SnGeSTe (R3m), +3.38% shear deformation between [1$\bar{1}$00] and [0001]; r2SCAN+rVV10; mean distance to the nearest neighbour 2.761 Å; shortest distance from Sn to its first shell of neighbours 2.716 Å; longest distance from Sn to its first shell of neighbours 2.732 Å
GeC (P6$_3$mc), in the SiC lattice; DFT (PBE); mean distance to the nearest neighbour 1.895 Å; mean distance from the Ge site to its 4 nearest neighbours 1.897 Å
CeAg2Ge2 (I4/mmm, tetragonal), in the unit cell of CeNi2Ge2; DFT (PBEsol); mean distance to the nearest neighbour 2.472 Å; mean distance from the Ag site to its 4 nearest neighbours 2.424 Å
ScTlS$_2$ (P6$_3$/mmc), +2.4% biaxial strain parallel to (10$\bar{1}$0), zero out-of-plane strain; DFT (PBE); mean distance to the nearest neighbour 2.784 Å; shortest distance from Tl to its first shell of neighbours 3.272 Å; longest distance from Tl to its first shell of neighbours 3.297 Å